Computed values

When an O atom (bonded to 1 H at 1.00 Å and 2 Al at 1.80 to 1.83 Å; bonded to the added H; 2.0 Å into the amorphous Al2O3 from the interface) at an O vacancy with added 2 H (charge +4; 0.3 Å into the amorphous In3GaZn2O8 from the interface) in a stack of amorphous Al2O3 on amorphous In3GaZn2O8 is calculated with HSE06 ΔSCF (remark: atoms' shifts narrowly missed their lab check; one small model of the interface; includes a wider rearrangement of the stack; an unsure alignment; the passivant doesn't stay bonded at the defect; a lower structure may be missing), the oxygen 1s binding energy minus its average over the interior of the amorphous Al2O3 lacking the defect is 2.39 eV. We ran RPBE at r2SCAN's lattice on an aluminum–nitrogen defect pair (Al_Zr–N_O) in monoclinic ZrO2 (P2_1/c) (charge +3, at a 3-fold site of O, C1 symmetry, local vibrational mode: the 2nd highest of 2, an asymmetric O-N-O stretch) (remark: its lab check passed, but had no case like this) and found that its harmonic wavenumber for a supercell of 72 lattice sites with single-k-point sampling is 952 cm^-1.